Calculated properties

Formula & System & Method & Remark & log10 of the uptake rate ratio of Si3N4 to SiO2 at 250 °C & log10 of the uptake rate ratio of Si3N4 to SiO2 at 400 °C \\
\hline
amorphous Si3N4 with 4.3 NH2 and 4.3 NH per nm² versus amorphous SiO2 with 4.1 OH per nm² & initial uptake of MoCl5 after the inhibitor trimethoxy(propyl)silane (100 Pa; a layer with a one-molecule gap in each cell wherever it stays), precursor at 10 Pa & transition-state theory on rev-vdW-DF2//r2SCAN+rVV10 (no better than guessing on published processes) & this method missed its lab check on sticking probabilities; first steps on ideal surfaces, not a film's selectivity; one patch of a glass that a learned potential made; the slab has a lower form; this approach missed its lab check on selectivity; uptake on Si3N4 may be too high; uptake on SiO2 may be too low & 2.0 & 2.0 \\